r2SCAN predicts that AlScMgTe$_{4}$ [I$\bar{4}$] (uniaxial strain ε = +0.5% along [110]) has an electron effective mass of 0.58 m_0.
r2SCAN predicts that Rb2PtF5 [P4/mmm] has an average volume per atom of 19.6 Å³ per atom.